- Ru at the Σ11 (332)[11̄0] symmetric tilt grain boundary of fcc Cu, solute swapped for a Cu atom 3.6 Å from the plane of the boundary, one per 1.20 nm² of boundary area: DFT-r2SCAN (remark: this method missed its lab check) energy of the segregated solute minus that of the solute on a substitutional site in bulk Cu -0.01 eV
- ruthenium at the coincidence-lattice interface of copper (111) with the tantalum-terminated (0001) face of WC-type TaN, area per solute 0.66 nm², supercell with 4:3 surface cells, rotation angle 30°, in-plane strains in TaN of -0.6% and -0.6%: DFT-PBEsol (remark: not checked against measurements; an idealized interface, with no sites tried inside the TaN) ΔE_seg for the most stable segregation site, bulk Cu substitutional reference (negative = attractive) -1.02 eV
- Ru at the Cu(001)/TiN(001) coincidence interface, substitutional at the most loosely packed Cu site, 0.83 nm² per solute, 13:9 supercell matching, rotation 33.7°, in-plane strain in TiN of 1.5% and 1.5%: DFT-r2SCAN (remark: not checked against measurements; an idealized interface, with no sites tried inside the TiN) energy of the segregated solute minus that of the solute on a substitutional site in bulk Cu -0.40 eV